DFT results

[GGA-PBEsol] Rh (elemental rhodium) [Fm-3m, #225], silicon as a solute on the (111) face, vicinal (332) face without reconstruction, 12.3 Å terraces separated by close-packed B ledges (triangular microfacets), one Si solute per 8.0 Å of ledge, incorporated in place of an edge Rh atom (remark: converged only to about 0.04 eV): change in the work function from the clean surface's = 0.08 eV
[optB88-vdW on rev-vdW-DF2 geometries] pristine Cu(110), ordered monolayer of the thiol C6H6S (R-SH → RS* + ½ H2, R = phenyl) (remark: not checked against measurements; without the metal adatoms that real thiolates bind; a thicker slab binds a little more weakly; a small difference, which magnifies errors; at one density or more, a ring has leant over, and binds through its carbons): reaction energy per added molecule (on going from 3.19 to 3.72 per nm², negative if favourable) = -1.6 eV
[ωB97M-V//PBE0-D3(BJ)] gas-phase reaction Cu(nacnac)(NCMe) → Cu(nacnac) + MeCN, NCMe: acetonitrile, nacnac: N,N'-dimethyl-2,4-pentanediiminato (remark: this method missed its lab check): Gibbs energy of reaction at 500 K and 1 bar = 3 kJ/mol, Gibbs energy of reaction at 700 K and 1 bar = -27 kJ/mol
[GGA-PBEsol] (101) surface of α-cristobalite SiO2 with 4.9 Q³ silanols/nm², band of the C-C stretch of CH bonded to two C and Hf (the lower in wavenumber of 2 such; one mode per cell) at the reacting site after the step O-Hf(C5H5)(NMe2)2* → O-HfH(C5H5)(NMe2)* + MeN=CH2 (earlier: HfCp(NMe2)3 binds at O-H and loses NMe2 as HNMe2), computational cell 1.6 nm² in area (remark: such values missed their lab check in r2SCAN+rVV10; the product may have lower forms): harmonic wavenumber = 1135 cm-1
[r²SCAN] PtAl2 (platinum dialuminide) [Fm-3m, #225], isolated 2.29 nm thick (110) slab, 11-layer slab at 300 K, current in the [001] direction (remark: not checked against measurements): ballistic conductance per width (Fermi level shifted by -0.2 eV) = 21.4 G₀/nm, ballistic conductance per width (Fermi level shifted by -0.1 eV) = 21.8 G₀/nm, ballistic conductance per width (Fermi level shifted by +0.1 eV) = 19.5 G₀/nm, ballistic conductance per width (Fermi level shifted by +0.2 eV) = 18.7 G₀/nm
[BEEF-vdW on rev-vdW-DF2 geometries] bare anatase TiO2(101), ordered monolayer of the thiol C11H25NS (R-SH → RS* + H*, R = 11-aminoundecyl, H* on a surface anion), 3.45 molecules per nm², 2 per cell (remark: not checked against measurements; protons moved, so the layer isn't quite the equation's product): reaction energy per molecule (from the uncoated surface and the gas, negative if favourable) = -1.27 eV
[ωB97X-D3(BJ)] product-complex minimum on the gas-phase potential energy surface for the protolysis Rh(CH2CHCH2)(CO)2 + HBr → RhBr(CO)2 + CH3CHCH2, singlet state: Rh-C distance (bond that the reaction breaks) = 2.28 Å, Rh-C Mayer bond order (bond that the reaction breaks) = 0.84, H-Br distance (bond that the reaction breaks) = 4.67 Å, H-Br Mayer bond order (bond that the reaction breaks) = 0.00, Rh-Br distance (bond that the reaction forms) = 2.45 Å, Rh-Br Mayer bond order (bond that the reaction forms) = 0.73
[PBEsol on HSE06 geometries] monoclinic hafnium(IV) oxide [P21/c, #14], In_{Hf}-In_{Hf} associate, charge -1, spin 1/2, about C1 symmetry, nucleus: Hf with 7 O at 2.01 to 2.26 Å, 3.65 Å from the atom with the most spin (remark: this charge is never the stable one; the isotropic part lacks core polarization): isotropic ¹⁷⁷Hf hyperfine coupling a = -2.63 MHz, axial ¹⁷⁷Hf hyperfine coupling b (A∥ = a + 2b) = 0.03 MHz
[RPBE//r2SCAN+rVV10] Si(110), with one H on each top Si atom, etch step (*Si)(*SiH)2Si(NH2) + HCl(g) → (*Si)(*SiH)SiCl(NH2) + *SiH2 (HCl breaking the Si-Si chain bond), 1.25 nm² cell (remark: r2SCAN+rVV10 missed its lab check on barriers): activation barrier (from the adsorbed state) = 1.84 eV, transition-state energy (relative to the separated reactants) = 1.68 eV, reverse barrier = 0.33 eV
[HISS] HfZrO4 (hafnium zirconate) [Pc, #7], Mg_{Hf}-V_{O} associate, at an O site coordinated by 2 Hf and 1 Zr (mean distance 2.11 Å), magnetic moment 0 μB in charge state +2 and 1 μB in charge state +1 (remark: a lower electronic state was found; one charge is never the lowest (negative U); such values missed their lab check): relaxation energy (charge +2, from the geometry of charge +1) = 3.58 eV, relaxation energy (charge +1, from the geometry of charge +2) = 4.51 eV
[r2SCAN+rVV10] unsupported w-ZnO(0001) film (P6_3mc, 6 cation layers), 2×2 cell, adsorbates: OH⁻ (positive face) and H⁺ (negative face), coverage 4 per 36 Å² on each face (remark: not checked against measurements; without spin, though a triplet is lower in r2SCAN+rVV10): mean cation Bader charge in cation layer 1 (counted from the polarization's positive face) = 1.41 e, mean cation Bader charge in cation layer 2 (counted from the polarization's positive face) = 1.29 e, mean cation Bader charge in cation layer 3 (counted from the polarization's positive face) = 1.27 e, mean cation Bader charge in cation layer 4 (counted from the polarization's positive face) = 1.27 e, mean cation Bader charge in cation layer 5 (counted from the polarization's positive face) = 1.27 e, mean cation Bader charge in cation layer 6 (counted from the polarization's positive face) = 0.97 e
[r²SCAN] interstitially incorporated Zn in amorphous W50Si20N30, seeded in the largest open-volume sites and relaxed, site-averaged (remark: not checked against measurements; a learned potential made the glass; the glass settled further at some sites): solution energy (against bulk Zn) = 0.72 eV
[HSE06 on r2SCAN geometries] amorphous InGaZnO_x (In/Ga/Zn molar ratio 2/3/1), Ga atom (neighbours O at 1.81, 1.85 and 1.92 Å; nearest metal Zn at 3.00 Å; 2.37 Å from the defect) with the most spin in its sphere at an O vacancy holding one H (charge 0; as H on metal; the missing O was bonded to 1 In and 2 Ga; nearest metals Ga at 1.7 Å, In at 2.2 Å, Ga at 2.4 Å, Ga at 3.4 Å and Ga at 3.8 Å) (remark: not checked against measurements; a learned potential made the glass; this method's Ga and In couplings were 30 to 70% too small in two measured radicals; the isotropic part lacks core polarization; this form is never the stable one in HSE06): isotropic ⁶⁹Ga hyperfine coupling = 1699 MHz, principal ⁶⁹Ga hyperfine value (smallest in size) = 1632 MHz, principal ⁶⁹Ga hyperfine value (middle in size) = 1633 MHz, principal ⁶⁹Ga hyperfine value (largest in size) = 1833 MHz
[rev-vdW-DF2 on r2SCAN+rVV10 geometries] a-Si:H supercell of composition H12Si108 (hydrogen atomic fraction 10%), reaction Si-Si + CH3OH → Si-OCH3 + H-Si of one molecule with one Si-Si bond, at one 2.43 Å bond picked for a low product, with the attacked Si bonded to 4 Si, and the leaving Si to 4 Si at angles of 62°, 91° and 119° to the bond (remark: the same calculation in r2SCAN+rVV10 missed its lab check on reaction energies; a learned potential made the glass; some cells of the glass have a lower form): reaction energy (from the free gas and the empty glass, negative if favourable) = -1.17 eV
[r2SCAN+rVV10] clean (2×2)-reconstructed InN(0001) with indium adatoms, neutral Zn atom on In's site, slab model with a 1.30 nm² lateral cell (remark: includes a rearrangement of the surface; the polar slab has an unscreened field; the reference's carrier lies at the surface, so it depends on that one's depth): Bader charge of the Zn atom (in the top atomic layer (a site that bears an adatom)) = 1.05 e
[HSE] beta-gallium sesquioxide, Al_{Ga}-Fe_{Ga} associate, charge +1, spin 2, on the Ga site with 6 O at a mean 2.00 Å and the Ga site with 6 O at a mean 2.00 Å, about C1 symmetry, nucleus: Al with 6 O at 1.87 to 1.99 Å, part of the defect, 3.07 Å from the atom with the most spin (remark: the ground state is unsure; the isotropic part lacks core polarization): isotropic ²⁷Al hyperfine coupling a = 1.63 MHz, axial ²⁷Al hyperfine coupling b (A∥ = a + 2b) = 0.77 MHz
[r²SCAN] ZrSi2 [Cmcm], Co migration by the vacancy mechanism, on Zr's site, paired with a vacancy of Zr, axes c < a < b, rich limits set by the pure elements or spontaneous vacancies, ignoring other compounds (remark: this method missed its lab check; diffusion in real samples may be far faster): activation energy of diffusion with equilibrium vacancies (Zr-rich) = 5.94 eV, activation energy of diffusion with equilibrium vacancies (Si-rich) = 4.36 eV
[DD-PBE0] oxygen vacancy in amorphous In–Sc–O (In:Sc = 5:1), averaged over sites (remark: a learned potential made the glass; not checked against measurements; only 4 of 12 sites gave a value; in r2SCAN it would probably ionise first at most sites; a larger cell would probably lower r2SCAN's barrier at most sites): lowest single-hop barrier (charge 0, the vacancy moves) = 1.81 eV
[r2SCAN on r2SCAN+rVV10 geometries] ytterbium substituting for gallium at the 180-degree domain wall on (21-30) in wurtzite GaN, kinked IDB*, kink spacing 2½ cells, migrating by kink motion, charge state 0, one defect per 87 Å² of wall (remark: not checked against measurements): binding energy to the wall (positive if they attract) = 0.107 eV, size of its energy difference between the two domains = 0.000 eV
[r²SCAN] amorphous InGaZnO_x (In/Ga/Zn molar ratio 2/1/3), O atom (bonded to 1 In, 1 Ga and 2 Zn; 3.19 Å from the defect) at an O vacancy holding one H (charge +1; as H on metal; the missing O was bonded to 3 In and 1 Zn; nearest metals In at 2.0 Å, Zn at 2.3 Å, In at 2.4 Å, In at 2.5 Å and Zn at 2.8 Å) (remark: not checked against measurements; a learned potential made the glass; without the cell's charged background, about 0.2 eV higher per unit of positive charge; with the core hole its sign may differ): initial-state O 1s binding-energy shift (relative to its element's mean in the defect-free film) = -0.12 eV, initial-state O 1s binding-energy shift (relative to the same atom without the defect) = 0.14 eV
[HSE] HfSiO4 (hafnium(IV) silicate) [I41/amd, #141], B_{Si}-H_{i} associate, charge +1, spin 1/2, about C1 symmetry, nucleus: B with 4 O at 1.41 to 1.58 Å, part of the defect, 1.55 Å from the atom with the most spin (remark: in a test radical the isotropic part was over 25% off the all-electron value): principal ¹¹B hyperfine value (smallest in size) = -12.5 MHz, principal ¹¹B hyperfine value (middle in size) = -21.7 MHz, principal ¹¹B hyperfine value (largest in size) = -23.5 MHz, core-polarization part of the isotropic ¹¹B hyperfine coupling = 1.92 MHz
[r²SCAN] a-InGaZnO4 (cooling rate 3 K/ps), O atom (bonded to 2 Ga and 1 Zn; 3.91 Å from the defect) at interstitial H (charge -1; as a hydroxyl; nearest metals Zn at 2.5 Å, In at 2.5 Å, Zn at 2.5 Å, In at 2.6 Å and Zn at 2.6 Å) (remark: not checked against measurements; a learned potential made the glass; it may ionize in a larger cell; metals trap two of the electrons, and in HSE06 such forms are almost never as stable as charge +1; includes a lasting rearrangement of the glass; without the cell's charged background, about 0.2 eV higher per unit of positive charge; with the core hole its sign may differ): initial-state O 1s binding-energy shift (relative to its element's mean in the defect-free film) = 0.47 eV, initial-state O 1s binding-energy shift (relative to the same atom without the defect) = -0.31 eV
[HISS] monoclinic zirconium(IV) oxide [P21/c, #14], Se_{O} defect, on O bonded to 3 Zr at 2.09 Å on average, magnetization 1 μB per cell at charge +1 and 0 μB per cell at charge 0 (remark: it has rearranged away from the named sites; one charge is never the lowest (negative U); such values missed their lab check): relaxation energy (charge +1, from the geometry of charge 0) = 1.08 eV, Huang Rhys factor (charge +1, from the geometry of charge 0) = 32, effective phonon energy (charge +1, along the +1/0 configuration coordinate) = 28 meV, relaxation energy (charge 0, from the geometry of charge +1) = 1.35 eV, Huang Rhys factor (charge 0, from the geometry of charge +1) = 39, effective phonon energy (charge 0, along the +1/0 configuration coordinate) = 30 meV
[r²SCAN] intermetallic Ni2Al3 [P-3m1, #164], isolated 2.84 nm thick (10-10) slab, 25 atomic planes, both outermost planes Al, [1-210] transport at 300 K, from projections onto atom-centered spheres: share of the ballistic conductance (layer 7 from the top, Al) = 0.6 %, share of the ballistic conductance (layer 8 from the top, Al/Ni) = 6.4 %, share of the ballistic conductance (layer 9 from the top, Al/Ni) = 5.9 %, share of the ballistic conductance (layer 10 from the top, Al) = 0.6 %, share of the ballistic conductance (layer 11 from the top, Al/Ni) = 5.9 %, share of the ballistic conductance (layer 12 from the top, Al/Ni) = 6.3 %
[r²SCAN] sapphire (aluminum(III) oxide), Cl_{O}-Cl_{O} associate, most stable configuration of each charge state (remark: not checked against measurements): relaxation volume (charge 0) = 32.2 Å³, slope of the formation energy with tensile biaxial strain in the (001) plane (charge 0) = -892 meV/%, slope of the formation energy with tensile strain under uniaxial stress along [100] (charge 0, minimum over orientations) = -339 meV/%, slope of the formation energy with tensile strain under uniaxial stress along [100] (charge 0, maximum over orientations) = -289 meV/%
[r2SCAN on HSE06 geometries] 4H-carborundum [P63mc, #186], C_{Si}-P_{Si} associate, 4H polytype, charge 0, spin 1/2, on the quasi-cubic site of Si and the quasi-cubic site of Si, about C1 symmetry, nucleus: Si with 4 C at 1.88 to 1.90 Å, 2.68 Å from the atom with the most spin (remark: this charge is never the stable one): net spin on the atom (in its Voronoi cell) = 0.031 electrons
[r2SCAN+rVV10//rev-vdW-DF2] HCOOH* → CHOH* + O* step on ruthenium(0001) carrying 1.3 preadsorbed 1,3-cyclohexadiene (chd) molecules per nm², 1.59 nm² cell, chd: 1,3-cyclohexadiene (remark: not checked against measurements; an adsorbed state may be short-lived; the search may have missed a lower arrangement of the layer): reaction energy (each species adsorbed separately) = -0.80 eV
[ωB97M-V/SMD//B3LYP-D4] SiH(SiH3)2-H + HO2⁻ reaction (aqueous Si-H oxidation, cluster model of Si), stepwise oxidation mechanism, 6 additional explicit waters, etchant concentration 1 mol/L (remark: this method missed its lab check; the change with temperature is unreliable): Gibbs energy barrier at 80 °C (largest rise from the reactants or any minimum reached first) = 96.3 kJ/mol, log10 of the Eyring rate per bond in s⁻¹ (80 °C, 1 mol/L of etchant) = -1.4
[optB88-vdW//rev-vdW-DF2] *HfI → *Hf + *I on the mixed Hf/N-terminated HfN(100) surface (remark: this method puts whole depositions too far uphill): reaction energy (each species adsorbed separately) = 0.46 eV
[DD-PBE0 on HSE06 geometries] hexagonal boron nitride, B_{N}-Be_{B} associate, at the measured lattice, charge 0, spin 1/2, about Cs symmetry, nucleus: B with 2 B at 1.59 Å, part of the defect and with the most spin: isotropic ¹¹B hyperfine coupling a = 70.3 MHz, axial ¹¹B hyperfine coupling b (A∥ = a + 2b) = 34.6 MHz, quadrupole coupling eQVzz/h of ¹¹B = -6.16 MHz, net spin on the atom (in its Voronoi cell) = 0.550 electrons
[GGA-PBEsol] Cd-doped wurtzite ZnO with Cd on 25% of cation sites, (0001) film under 0% biaxial strain, one quasirandom Zn36Cd12O48 supercell, lowest of the unconstrained polarization-reversal paths found, 48 f.u. reversed (remark: not checked against measurements): switching barrier = 52.2 meV per formula unit
[HSE] C [Fd-3m], Mg on C's site next to O on C's site, charge -1, spin 1/2, about Cs symmetry, nucleus: C with 4 C at 1.53 to 1.55 Å, 2.34 Å from the atom with the most spin: isotropic ¹³C hyperfine coupling a = 26.7 MHz, axial ¹³C hyperfine coupling b (A∥ = a + 2b) = 3.06 MHz, net spin on the atom (in its Voronoi cell) = 0.025 electrons, net s spin on the atom (in its PAW sphere) = 0.004 electrons, net p spin on the atom (in its PAW sphere) = 0.013 electrons